Computed values

Calculations on interstitial hydrogen in amorphous indium gallium zinc oxide (In:Ga:Zn = 2:1:3) (averaged over samples) with HISS + transition-state theory with r²SCAN prefactors (remark: a learned potential made the glass; the activation energy is too high, to judge by measurements) yield a log10 of the defect diffusion coefficient in cm²/s at 100 °C, with the Fermi level at the CBM and trapping at charge -1 of -19.8 and a log10 of the defect diffusion coefficient in cm²/s at 200 °C, with the Fermi level at the CBM and trapping at charge -1 of -15.8.
Calculations on the reaction Rh(C2H4)2(Cp)* → Rh(C2H4)(Cp)* + C2H4* on Rh(211) precovered with 7.9 NH per nm² (1.78 nm² cell) with harmonic transition-state theory on optB88-vdW//rev-vdW-DF2 (remark: the same calculation in rev-vdW-DF2 missed its lab check on clean surfaces' barriers; the layer rearranges into a higher form than its reference, and a lower one may exist; may be too fast, as any rise to the separated fragments isn't counted) yield a log10 of the forward rate constant in s⁻¹ at 200 °C of 0.6, a log10 of the forward rate constant in s⁻¹ at 300 °C of 2.4 and a log10 of the forward rate constant in s⁻¹ at 400 °C of 3.6.
Calculations on Mg migration by the vacancy mechanism in Ta2N [P-31m] (on Ta's site, paired with a vacancy of Ta) with PBEsol on r²SCAN geometries (remark: not checked against measurements; activation energies built on it missed their lab check) yield a migration energy in the (001) plane of 3.86 eV, an upper bound on the barrier to 3D long-range migration, Em of 4.37 eV and a peak energy of the highest impurity–vacancy exchange step, measured from the most strongly bound impurity–vacancy pair of 1.57 eV.
Calculations on the Sn–W complex (Sn_Hf–W_Hf) in monoclinic HfO2 (charge 0, spin 1, about C1 symmetry, nucleus: W with 7 O at 2.02 to 2.19 Å, part of the defect and with the most spin) with r²SCAN on HSE06 geometries yield a site spin magnetisation (Voronoi-cell integration) of 1.460 electrons.
With LAK on r²SCAN geometries, we obtain for a Ga atom (bonded to 4 O; 3.96 Å from the defect) at an O vacancy (charge 0; the missing O was bonded to 4 Zn; nearest metals Zn at 1.8 Å, Zn at 1.8 Å, Zn at 1.9 Å, Zn at 3.0 Å and Ga at 3.3 Å) in amorphous Ga-Zn oxide (Ga:Zn = 1:1) (remark: such values missed their lab check; a learned potential made the glass; the sign means little, as η is near 1) a nuclear quadrupole coupling constant C_Q of ⁷¹Ga of -18.3 MHz.
Calculations on a Zn atom (bonded to 4 O at 1.89 to 2.34 Å) in amorphous In-Ga-Zn oxide (In:Ga:Zn = 2:3:1) (defect-free, quenched sample 3) with r2SCAN (remark: such values missed their lab check; a learned potential made the glass) yield a nuclear quadrupole coupling constant C_Q of ⁶⁷Zn of 29.2 MHz and an electric-field-gradient (EFG) asymmetry η of 0.46.
Calculations on the recoil ejection of AlBr2 from the surface of initially bare Al(110), then modified (added Br: 8.9 per nm²) (kick along the outward normal to the group AlBr2 as a whole, which has 2 Al-Br bonds to the surface and whose Al lies 1.16 Å below the highest atom, 0.90 nm² cell at 0 K) with r²SCAN+rVV10 on r²SCAN geometries (remark: the same calculation in r2SCAN missed its lab check on differences between elements' cohesive energies) yield a ΔE for removal of neutral AlBr2 to infinity (all atoms frozen) of 3.09 eV.
With r²SCAN+rVV10 on r²SCAN geometries, we obtain for a-SiOₓ with x = 1.75 and one extra In atom (charge q = +3, EF − E_VBM = Eg/2, mean of the per-cell minimum-energy sites) (remark: not checked against measurements; the glass is a bond-switching model) a solution energy relative to bulk In of 5.75 eV and a solution energy relative to a free indium atom of 3.10 eV.
With HSE06 on r²SCAN geometries, we obtain for an O atom (of a hydroxyl; neighbours Zn at 1.91 Å (which has 4 O), Zn at 1.96 Å (4 O); H at 0.984 Å; 0.98 Å from the defect) at interstitial H (charge +1; as a hydroxyl; nearest metals Zn at 2.3 Å, Zn at 2.4 Å, Ga at 2.5 Å, Zn at 2.8 Å and Zn at 3.0 Å) in amorphous Ga-Zn oxide (Ga:Zn = 1:2) (remark: such values missed their lab check; a learned potential made the glass) a ¹⁷O QCC (C_Q) of 7.07 MHz and an electric-field-gradient (EFG) asymmetry η of 0.34.
With r²SCAN+rVV10, we obtain for a supported Re_2 cluster on a single layer of WS2 (energetically best mounded or standing shape) a minimum Re-Re interatomic distance in the cluster of 2.17 Å, a distance to the nearest surface S atom of 2.32 Å, a cluster charge by Bader (QTAIM) partitioning of 0.53 e, a total Hirshfeld spin moment of the cluster of 2.1 Bohr magnetons and an E_adh (vs. isolated cluster at its as-adsorbed geometry, positive if bound) of 2.69 eV.
Calculations on an isolated slab with 6 metal-atom layers built from bulk ferroelectric Pca21 HfO2 in the (001) orientation (polarization along c, 1×2 surface cell, positive and negative polar surfaces bearing 2 OH⁻ and 2 H⁺ respectively, Be-doped (1 on Hf sites, with 1 O vacancy, per 52 Å² cell), dopants in the surface cation layer on the positive side) with r²SCAN+rVV10 (remark: not checked against measurements; includes a lasting rearrangement of the host) yield an average bond-vector distortion on doping, cation layer 1 counted from the P⁺ face of 0.87 Å, an average bond-vector distortion on doping, cation layer 2 counted from the P⁺ face of 0.15 Å, an average bond-vector distortion on doping, cation layer 3 counted from the P⁺ face of 0.05 Å, an average bond-vector distortion on doping, cation layer 4 counted from the P⁺ face of 0.02 Å, an average bond-vector distortion on doping, cation layer 5 counted from the P⁺ face of 0.01 Å and an average bond-vector distortion on doping, cation layer 6 counted from the P⁺ face of 0.01 Å.
With r²SCAN on HSE06 geometries, we obtain for vanadium (V, which isn't a vacancy) on Si's site in 3C-SiC [F-43m] (3C polytype, charge 0, spin 1/2, about D2d symmetry, nucleus: C with 4 Si at 1.89 Å, 3.61 Å from the atom with the most spin, mean of 8 alike) (remark: in a test radical the isotropic part was over 25% off the all-electron value) an isotropic HFCC for ¹³C of 0.11 MHz and a dipolar part of the ¹³C hyperfine interaction, (A∥ − A_iso)/2 of 0.45 MHz.
Calculations on an Ag atom occupying a Mg lattice site (Ag_Mg) in ordered Mg0.125Zn0.875Se [F-43m] (ordered alloy) with r²SCAN with HSE06 band edges + a polaron self-interaction correction (remark: less sure for a partly filled d or f shell; may be too deep; the host's gap may be too narrow; this method missed its lab check) yield an acceptor ionization energy (−1/0) of 0.90 eV and an acceptor level (−1/0) below Ec of 1.60 eV.
Calculations on a free-standing 0.79 nm diameter [110] nanowire of Al3Zr [I4/mmm] (D023 structure, 16 atoms per repeat, as Al12Zr4, 300 K, current along the wire, by projection on atomic spheres) with r2SCAN (remark: magnetic here, unlike the bulk, perhaps spuriously; another spin state competes) yield a fraction of the ballistic conductance carried by undercoordinated atoms of 97.0 %.
Calculations on gaseous InMe2(OCH2CF3) (name: dimethyl(2,2,2-trifluoroethoxo)indium) with G0W0@ωB97X-D3(BJ)//ωB97X-D3(BJ) (remark: not checked against measurements) yield a vertical ionization energy from occupied level 20 (counted from the HOMO, degenerate levels as one) of 24.0 eV, a vertical ionization energy from occupied level 21 (counted from the HOMO, degenerate levels as one) of 24.4 eV, a vertical ionization energy from occupied level 22 (counted from the HOMO, degenerate levels as one) of 24.7 eV, a vertical ionization energy from occupied level 23 (counted from the HOMO, degenerate levels as one) of 30.2 eV, a vertical ionization energy from occupied level 24 (counted from the HOMO, degenerate levels as one) of 38.0 eV and a vertical ionization energy from occupied level 25 (counted from the HOMO, degenerate levels as one) of 40.6 eV.
Calculations on γ-polytype InSe (R3m) where Br occupies 2% of the Se sites, dopant density 3.4 × 10²⁰ cm⁻³ (bulk layered crystal, periodic array of neutral dopants, site beside 3 In (in its layer's upper half, along z), at the undoped r2SCAN+rVV10 lattice, site symmetry 3m) with r²SCAN on r²SCAN+rVV10 geometries (remark: the same calculation in HSE06 missed its lab check; another form is close in energy, and other methods may prefer it) yield a [m_opt(SOC) − m_opt(no SOC)]/m_opt(no SOC) for the rigid-band pristine host with the same number of electrons of 0.0 %.
With rev-vdW-DF2, we obtain for the band of the twist of SiH2 bonded to Cl and Ge (one mode per cell) at the reacting site after the step SiH3Cl(g) → SiH2Cl* + H* (at neighbouring atoms of two dimers in one row (bare Si and bare Ge)) on clean Si(001)-(2×1) surface (2.4 nm² surface cell) (remark: not checked against measurements; the product may have lower forms) an infrared intensity per cell for polarization perpendicular to the surface of 0.0 km/mol.
Calculations on the Mg–N complex (Mg_Ti–N_O) in anatase TiO2 (charge 0, spin 1/2, about Cs symmetry, nucleus: Ti with 5 O at 1.85 to 2.11 Å and 1 N at 1.95 Å, 1.95 Å from the atom with the most spin) with PBEsol on HSE06 geometries yield a ⁴⁷Ti Fermi contact term a_iso of 3.58 MHz, a ⁴⁷Ti anisotropic hyperfine coupling b (A∥ = a + 2b) of 0.28 MHz, a CQ(⁴⁷Ti) of 25.8 MHz and a site spin magnetisation (Voronoi-cell integration) of -0.011 electrons.
With r²SCAN-D4/SMD//B3LYP-D4, we obtain for the aqueous cleavage of the Si-Ge bond of Si(OH)2-Ge on an edge of a ten-atom cage cut from silicon and capped with H, as on a (100) face, with Si elsewhere (a cluster model of SiGe) by OH⁻ (3 additional explicit water molecules, 1 M etchant, associative mechanism) (remark: this method missed its lab check; the change with temperature is unreliable; ωB97M-V's barriers for Ge and SiGe are far above those from measured etch rates) a common logarithm of the transition-state theory (TST) rate per bond per second in 1 molar etchant at 80 °C of 3.6.
With DD-PBE0 on HSE06 geometries, we obtain for N on O's site next to N on O's site in Si2N2O [Cmc21] (charge +1, spin 1/2, about Cs symmetry, nucleus: N with 1 N at 1.37 Å and 2 Si at 1.84 Å, part of the defect and with the most spin) an isotropic hyperfine parameter A_iso of ¹⁴N of 24.9 MHz, a ¹⁴N dipolar HFCC A_dip (A∥ = A_iso + 2A_dip) of 27.2 MHz, a ¹⁴N quadrupole coupling constant e²qQ/h of 3.62 MHz and a site spin magnetisation (Voronoi-cell integration) of 0.507 electrons.
Calculations on H abstraction from adsorbed SiHOC(CH3)(CHC(CH3)(O)) to give adsorbed SiOC(CH3)(CHC(CH3)(O)) and adsorbed H on the Sc/Si-terminated ScSi(010) surface (axes c < a < b) with r²SCAN+rVV10//rev-vdW-DF2 (remark: not checked against measurements) yield a ΔE_rxn (species adsorbed separately) of 0.05 eV.
With r²SCAN ΔSCF, we obtain for an O atom (neighbours Ga at 1.84 Å (which has 4 O), Ga at 1.86 Å (4 O), In at 2.16 Å (5 O); 3.61 Å from the defect) at an O vacancy (charge +2; the missing O was bonded to 1 In and 2 Ga; nearest metals Ga at 1.8 Å, In at 1.9 Å, Ga at 2.9 Å, Ga at 3.2 Å and In at 3.7 Å) in In-Ga-O in the amorphous phase (In:Ga at. ratio 1:1) (remark: not checked against measurements; a learned potential made the glass; without the cell's charged background, about 0.2 eV higher per unit of positive charge) an O 1s binding energy relative to the average for oxygen in the defect-free film of 0.57 eV.
With r2SCAN, we obtain for an In atom (bonded to 6 O at 2.05 to 2.28 Å) in In-Zn-O in the amorphous phase (In:Zn at. ratio 2:1) (defect-free, melt-quenched sample 6) (remark: such values missed their lab check, which had only other elements; a learned potential made the glass) a ¹¹⁵In quadrupole coupling C_Q (eQV_zz/h) of -247 MHz and an electric-field-gradient (EFG) asymmetry η of 0.73.
Calculations on the gas-phase formation of Nb(SiCl3)I4 and HI from NbI5 and SiHCl3 by silylation with r²SCAN-D4//ωB97X-D3(BJ) (remark: not checked against measurements) yield a ΔrH(298 K) of 93.8 kJ/mol.
Calculations on an O atom (bonded to 2 Hf at 1.97 to 2.12 Å and 1 La at 2.25 Å; bonded to the added La; 4.4 Å into the monoclinic HfO2(010) from the electrode's outer plane) at La on Hf's site (2.8 Å into the monoclinic HfO2(010) from the electrode's outer plane) in a stack of stack of HfO2 (monoclinic, (010) orientation) between TiN(001) electrodes with its oxygen content raised by 3.7 atoms/nm² with LAK ΔSCF on r²SCAN geometries (remark: atoms' shifts narrowly missed their lab check; one small model of the interface) yield an O 1s core-level shift relative to the same atom in the defect-free structure of -0.51 eV.
With RPBE on r²SCAN geometries, we obtain for Ag migration by the vacancy mechanism in NbAl3 [I4/mmm] (on Al's site, paired with a vacancy of Al, rich limits set by the pure elements or spontaneous vacancies, ignoring other compounds) (remark: the same calculation in r2SCAN missed its lab check; diffusion in real samples may be far faster) an activation energy for diffusion including vacancy formation in the niobium-rich limit of 3.00 eV and an activation energy for diffusion including vacancy formation in the aluminum-rich limit of 3.56 eV.
With r2SCAN, we obtain for a free-standing [001] NW (diameter 0.64 nm) of tantalum silicide (Ta2Si) [I4/mcm] (10 atoms per unit cell, composition Ta6Si4) (remark: magnetic here, unlike the bulk, perhaps spuriously; functionals differ widely on its moments) a smeared DOS at EF (Fermi level inside the gap) of 0.0024 states/(eV atom).
With optB88-vdW//rev-vdW-DF2, we obtain for the reaction Ru(acac)2(CO)2(g) + AlH(CH3)2(g) → RuAl(s) + 2 CHCCCH(g) + 6 CO(g) + 17/2 H2(g) (acac: acetylacetonate) (remark: this method missed its lab check, putting depositions too far uphill) a reaction energy from total electronic energies of 16.52 eV, a free energy of reaction, ΔGr, at 200 °C and a partial pressure of 1 bar for each gas of 4.84 eV, a free energy of reaction, ΔGr, at 300 °C and a partial pressure of 1 bar for each gas of 2.85 eV and a free energy of reaction, ΔGr, at 400 °C and a partial pressure of 1 bar for each gas of 0.85 eV.
Calculations on a Cr atom occupying a Ce lattice site (Cr_Ce) in ceria (CeO2) [Fm-3m] with r²SCAN with HSE06 band edges (remark: a charge may not be stable; a further charge may be stable; a lower state may be missing; the carriers may be the host's own; this method missed its lab check) yield a lowest stable charge state q of -2 e.
Calculations on the reaction Si-OH + CH3OH → Si-OCH3 + H2O of one molecule with one Si-OH bond in OH-containing amorphous SiO2 (OH/Si molar ratio 1/6, cell composition Si36O75H6) (lowest value found among bonds of this type) with r²SCAN+rVV10 (remark: barely checked against measurements; the glass is a bond-switching model; probably about 0.2 eV too low, to judge by coupled cluster on molecules) yield a reaction barrier measured from the free molecule and the empty glass of 0.43 eV.
With B3LYP-D4/C-PCM with no outer waters, we obtain for [Ag(C3H2O4)(OH)]²⁻ in aqueous solution (linear, singlet, ligand bound by 1 carboxyl O; ligand, in any protonation state: malonate) an Ag–O(carboxyl) bond length of 2.123 Å and an Ag–OH bond length of 2.081 Å.
With transition-state theory on PBEsol with r²SCAN+rVV10's prefactor, we obtain for one adsorbed Nb atom on an Au(111) substrate (remark: the same calculation in r2SCAN+rVV10 missed its lab check on barriers; the adatom is metastable, as it's lower once it enters or rearranges the surface; only a scale, as the barrier is under 3 kT) a hopping rate per path in the easiest direction at 25 °C of 3.8e+11 s⁻¹, a hopping rate per path in the easiest direction at 100 °C of 5.9e+11 s⁻¹, a hopping rate per path in the easiest direction at 250 °C of 9.7e+11 s⁻¹ and a hopping rate per path in the easiest direction at 400 °C of 1.3e+12 s⁻¹.